crystal & symmetry & method & result \\
\hline
CuNb3O8 & P-1 & DFT (PBEsol) & bulk elastic modulus 158 GPa \\
TiBeSi & Imma & r2SCAN meta-GGA & theoretical Eg 0.00 eV \\